DFT results

Ir(111) slab with a p(2×2) array of O adatoms in threefold fcc positions (¼ monolayer), Br atom (bonded to Ir of the surface) of adsorbed atomic Br, coverage 0.98 per nm² by r²SCAN on r²SCAN+rVV10 geometries -> ground-state Bader charge of Br -0.27 e, Br Bader charge (core-hole state, incl. hole charge) 0.12 e, screening electrons gained by the adsorbate with the core hole (Bader count, which overstates charge transfer) 0.61